Simulation summary

Task: estimate the PBEsol result for the point defect Vac_N⁰ (site 2 of 4) in ordered Ga₀.₇₅Al₀.₂₅N (No. 156) (32-atom supercell) (remark: doubtful).
Answer: cell spin magnetic moment 0.188 μ_B and largest atomic spin magnetic moment 0.009 μ_B

Q: What does PET-MAD-S 1.6+D3(BJ) (machine-learned potential) give for the (11-20) surface of InAl2BP4 (P3m1) (9.4 Å film)?
A: The E_surf is 0.59 J/m2.

Task: estimate the MACE-MPA-0 (machine-learned potential) result for the point defect Ga_Ge (site 1 of 3) in ordered Ge₁.₅Si₁.₅N₄ (No. 9) (1 out of 6).
Answer: substitutional energy 0.07 eV

Q: What does PBE give for CoNiAs₂ (cobalt nickel arsenide) (No. 164)?
A: The average volume per atom is 14.2 A^3/atom.

Q: What does MACE-MPA-0+D3(BJ) (machine-learned potential) give for ordered Mg₀.₅Cd₀.₅Al₀.₅Ga₁.₅O₄ (No. 160)?
A: The average volume per atom is 10.9 A^3/atom.

Q: What does PBE give for Ge₂Si₂TaW(1 0 0) surface (No. 12) (12.3 Å slab)?
A: The average nearest-neighbor distance ⟨dNN⟩ is 2.643 Å, the distance between the top and bottom atomic planes of the slab is 11.01 Å and the shortest interatomic contact is 2.548 Å.

Q: What does PBE give for the point defect Vac_In⁰ in InTe (indium telluride) (No. 225) (In-rich limit, 32-atom supercell) (remark: doubtful: it includes the strain energy of another functional's geometry)?
A: The E_f is 0.22 eV.

Task: estimate the vdW-DF-cx result for the (112̄0) surface of AgCuAl₂O₄ (silver copper aluminum oxide) (No. 187) (5.8 Å slab).
Answer: ionization potential (IP) 4.97 eV

Task: estimate the PW91 result for the (0 0 1) surface of Mg₂ZnO₃ (magnesium zinc oxide) (No. 71) (13.6 Å slab).
Answer: E_surf 2.22 J/m2

Q: What does PBEsol give for B2 AlRu(1 1 0) surface (No. 221) (10.6 Å slab)?
A: The E_vac − EF is 4.82 eV.

Task: estimate the PBE result for the (1 1 0) surface of Ti-V-Mn-Fe compound TiVMnFe (No. 99) (4.1 Å slab) (remark: doubtful).
Answer: E_vac − EF 4.37 eV

Q: What does SevenNet-l3i5+D3(BJ) (machine-learned potential) give for a neutral F interstitial in Zn6SSe4Te (P3m1) (36-atom cell, from the pure elements)?
A: The E_f is -2.22 eV.

Task: estimate the r²SCAN result for Hf₂TiC₃ (hafnium titanium carbide) (No. 164).
Answer: density of states within about 0.4 eV of the Fermi energy 0.127 states/eV per atom

Task: estimate the HSE03 result for PbSSeSn (No. 160).
Answer: calculated bandgap 0.32 eV

Q: What does PBE give for the (112̄0) surface of NbMoN₂ (niobium molybdenum nitride) (No. 156) (7.3 Å slab)?
A: The E_vac − EF is 3.85 eV.

Task: estimate the PW91 result for the Li-La-Ag compound Li₃LaAg₄ (No. 229).
Answer: formation enthalpy -0.07 eV/atom